Calculated properties

| Formula | Symmetry | System | Method | Result |
|---|---|---|---|---|
| Fe9Ge | C2/m | +0.8% uniaxial strain along [001] | MACE-MPA-0 (machine-learned potential) | E(ε) − E(0) 0.757 meV atom⁻¹; uniaxial stress (tension positive) 2.519 GPa |
| rock-salt CdS | - | -3% biaxial strain in the (110) plane | r²SCAN | E(ε) − E(0) 17.78 meV atom⁻¹; ⟨σ∥⟩ (tension positive) -4.562 GPa |